{"formula": "amorphous InGaZnO4 of low density (5.53 g/cm³)", "case": "Ga atom (bonded to 4 O; 3.67 Å from the defect) at interstitial H (charge +1; as a hydroxyl; nearest metals Zn at 2.4 Å, In at 2.6 Å, In at 2.7 Å, Ga at 2.9 Å and In at 3.4 Å)", "xc": "HSE06 on r2SCAN geometries", "remark": "such values missed their lab check; a learned potential made the glass; includes a lasting rearrangement of the glass", "quadrupole coupling C_Q of ⁷¹Ga [MHz]": 10.9}